First-principles data

| Formula | Symmetry | Case | Method | Result | experiment |
|---|---|---|---|---|---|
| tetragonal La2SiO2 | I4/mmm, No. 139 | - | r²SCAN | heat of formation -2.49 eV/atom | - |
| orthorhombic intermetallic ScNiSn (100) surface | Pnma, No. 62 | no spin | r²SCAN | E_surf 1.43 J m⁻² | - |
| cadmium tin phosphide chalcopyrite | - | - | r²SCAN | heat of formation -0.18 eV/atom | formation enthalpy -89.8 kJ/mol, or -0.233 eV/atom |
| chalcopyrite BeSiAs2 (110) surface | - | - | r²SCAN | ionisation energy 5.45 eV | - |